Calculations on TiF₄ on Si-terminated C54-TiSi₂(111) with optB88-vdW//rev-vdW-DF2 (remark: the same calculation in rev-vdW-DF2 missed its lab check) yield an adsorption energy E_ads (negative = bound) of -0.31 eV and a formation energy relative to Ti(s), HF(g) and H₂(g) of -6.29 eV.
Calculations on Pca2₁ ZrO₂ (+1% biaxial strain in the (011) plane of the film) with DFT (LDA) (remark: not checked against measurements) yield a mean static relative permittivity at constant strain of 25.4, a through-thickness static dielectric constant at fixed strain of 26.9, a mean optical dielectric constant of 5.50, a static dielectric constant along the long a axis at fixed strain of 22.1, an ε22^S (static) of 27.6 and a clamped static relative permittivity along the polar axis c of 26.6.
With ωB97M-V/C-PCM//B3LYP-D4 with no outer waters, we obtain for the aqueous equilibrium [Co(H2O)6]²⁺ + C5H7O2⁻ ⇌ [Co(C5H7O2)(H2O)4]⁺ + 2 H2O (ligand, in any protonation state: acetylacetonate) (remark: the same calculation in ωB97M-V/SMD missed its lab check) a base-10 logarithm of the binding constant K at 25 °C of 18.9.
Calculations on the band of the O-H stretch of hydrogen-bonded OH2 bonded to Al (the 3rd highest in wavenumber of 6 such; one mode per cell) on AlN(0001) with three OH and one H₂O per four surface Al atoms (one adsorbate on each) (1.0 nm² surface cell) with DFT-PBEsol (remark: the slab has an unscreened polarization field) yield a mean bond distance of the stretching bonds of 1.030 Å.